DFT results

We ran r²SCAN on the point defect C_O in c-In₂O₃ (charge +4) (remark: such values missed their lab check; metastable, as the same atoms form a lower defect) and found that its initial-state O 1s binding-energy shift from the perfect crystal (one atom 3.2 Å from the defect's centre, the lower in value of 2 sorts there) is 1.57 eV, its initial-state O 1s binding-energy shift from the perfect crystal (one atom 3.2 Å from the defect's centre, the higher in value of 2 sorts there) is 1.78 eV and its initial-state O 1s binding-energy shift from the perfect crystal (one atom 3.4 Å from the defect's centre) is 1.67 eV.
When Hf on Ga's site in InGaZnO4 (P2/m) (Ga and Zn ordered in rows, charge +1) is calculated with r²SCAN (remark: such values missed their lab check), the initial-state O 1s binding-energy shift from the perfect crystal (one atom 1.9 Å from the defect's centre) is 0.43 eV, the initial-state O 1s binding-energy shift from the perfect crystal (one atom 2.0 Å from the defect's centre, the lower in value of 2 sorts there) is 0.45 eV, the initial-state O 1s binding-energy shift from the perfect crystal (mean over 2 atoms 2.0 Å from the defect's centre, the higher in value of 2 sorts there) is 0.53 eV and the initial-state O 1s binding-energy shift from the perfect crystal (one atom 2.2 Å from the defect's centre) is 0.75 eV.
When the point defect Irᵢ in m-HfO₂ (charge +1) is calculated with r²SCAN (remark: such values missed their lab check), the initial-state O 1s binding-energy shift from the perfect crystal (mean over 4 atoms 2.1 Å from the defect's centre) is 1.12 eV, the initial-state O 1s binding-energy shift from the perfect crystal (mean over 2 atoms 2.8 Å from the defect's centre) is 0.07 eV, the initial-state O 1s binding-energy shift from the perfect crystal (mean over 2 atoms 3.1 Å from the defect's centre) is 0.21 eV, the initial-state O 1s binding-energy shift from the perfect crystal (one atom 3.4 Å from the defect's centre) is 0.24 eV and the initial-state O 1s binding-energy shift from the perfect crystal (mean over 2 atoms 4.2 Å from the defect's centre) is 0.40 eV.
When the (N_O + Naᵢ) complex in α-quartz SiO₂ (P3₂21) (charge 0) is calculated with r²SCAN (remark: such values missed their lab check), the initial-state O 1s binding-energy shift from the perfect crystal (one atom 3.3 Å from the defect's centre) is -0.44 eV, the initial-state O 1s binding-energy shift from the perfect crystal (mean over 2 atoms 3.4 Å from the defect's centre) is 0.46 eV and the initial-state O 1s binding-energy shift from the perfect crystal (one atom 3.8 Å from the defect's centre) is -0.50 eV.
When Cl on O's site next to N on O's site in alpha-Al2O3 (R-3c) (charge 0) is calculated with r²SCAN (remark: such values missed their lab check), the initial-state O 1s binding-energy shift from the perfect crystal (one atom 3.5 Å from the defect's centre) is 0.13 eV, the initial-state O 1s binding-energy shift from the perfect crystal (one atom 3.6 Å from the defect's centre, the lower in value of 2 sorts there) is -0.19 eV, the initial-state O 1s binding-energy shift from the perfect crystal (one atom 3.6 Å from the defect's centre, the higher in value of 2 sorts there) is 0.14 eV, the initial-state O 1s binding-energy shift from the perfect crystal (one atom 4.1 Å from the defect's centre) is 0.29 eV and the initial-state O 1s binding-energy shift from the perfect crystal (one atom 4.8 Å from the defect's centre) is 0.35 eV.
We ran r²SCAN on the (Y_Zr + V_O) complex in ordered Hf₀.₅Zr₀.₅O₂ (Pc) (polar orthorhombic phase, Hf and Zr in alternate (001) planes, charge +1, on the O site with 2 Zr at 2.04 to 2.16 Å and 1 Hf at 2.13 Å) (remark: such values missed their lab check) and found that its initial-state O 1s binding-energy shift from the perfect crystal (one atom 3.7 Å from the defect's centre) is 0.20 eV, its initial-state O 1s binding-energy shift from the perfect crystal (one atom 4.6 Å from the defect's centre) is 0.28 eV, its initial-state O 1s binding-energy shift from the perfect crystal (one atom 4.8 Å from the defect's centre) is 0.41 eV, its initial-state O 1s binding-energy shift from the perfect crystal (one atom 4.9 Å from the defect's centre, the lower in value of 2 sorts there) is 0.33 eV and its initial-state O 1s binding-energy shift from the perfect crystal (one atom 4.9 Å from the defect's centre, the higher in value of 2 sorts there) is 0.42 eV.
We ran r²SCAN on the point defect Nᵢ in β-Ga₂O₃ (C2/m) (charge -1, on the O site with 3 Ga at 1.84 to 1.94 Å) (remark: such values missed their lab check) and found that its initial-state O 1s binding-energy shift from the perfect crystal (one atom 0.7 Å from the defect's centre) is -0.59 eV, its initial-state O 1s binding-energy shift from the perfect crystal (mean over 2 atoms 2.6 Å from the defect's centre) is -0.64 eV, its initial-state O 1s binding-energy shift from the perfect crystal (mean over 2 atoms 2.8 Å from the defect's centre) is -0.93 eV, its initial-state O 1s binding-energy shift from the perfect crystal (one atom 2.9 Å from the defect's centre) is -0.43 eV, its initial-state O 1s binding-energy shift from the perfect crystal (one atom 3.2 Å from the defect's centre) is -0.80 eV and its initial-state O 1s binding-energy shift from the perfect crystal (mean over 2 atoms 3.5 Å from the defect's centre) is -0.20 eV.